formula	space group	system	theory	remark	result
Sn₄AuPd₂(101̄1)	R3̄m	11.2 Å film	r2SCAN	-	calculated bandgap 0.0 eV
Al₂Ga₃N₂As₃	Cm	neutral gallium monovacancy (V_Ga) (site 3 of 3), 40-atom cell, from the pure elements	LDA	doubtful: it includes the strain energy of another functional's geometry	formation energy 2.2 eV
YbNi4P2	P42/mnm	-	PBEsol	-	N(E) within ~0.4 eV of EF 1.768 states/eV per atom
RbCsHOCl(0 1 0)	Cm	12.9 Å film	r2SCAN	-	calculated Eg (direct) 2.852 eV
Sc₃Sb₂Te	C2/m	-	PET-MAD-S 1.6 (machine-learned potential)	-	bulk modulus B 63 GPa
KHSeO₃(0 0 1)	P1̄	11.7 Å film	PBEsol	-	VBM depth below vacuum 5.4 eV
In2Ga3PAs4	Imm2	-	PET-OMat-S+D3(BJ) (machine-learned potential)	-	lowest zone-centre optic mode frequency (negative when imaginary) 45.73 cm^-1
CaZnIn	Pnma	Si substituting for In, 1 in 8	r2SCAN	-	N(E) within ~0.4 eV of EF 0.377 states/eV per atom